gas-phase formation of Nb(SiH3)Br4 and SiH3Br from NbBr5 and Si2H6 by silylation by PW6B95-D3(BJ)//ωB97X-D3(BJ) (remark: not checked against measurements) -> ΔH_rxn at 298 K 5.2 kJ/mol
Al2O3/GaN(0001), Al atom (bonded to 3 O at 1.68 to 1.73 Å; 2.0 Å from the defect's centre; 4.6 Å into the amorphous Al2O3 from the interface at the Ga face (0001) of GaN) at an O vacancy (charge +2; 4.8 Å into the amorphous Al2O3 from the interface at the Ga face (0001) of GaN) in a stack by PBEsol ΔSCF on HSE06 geometries (remark: atoms' shifts narrowly missed their lab check; one small model of the interface; the glass has partly ordered; includes a wider rearrangement of the stack; a final state kept from drawing electrons into an empty level; the frozen core made Al's shifts 12% off in test molecules) -> final-state (screening) contribution to the Al 2p binding energy shift relative to the same atom in the defect-free structure -0.04 eV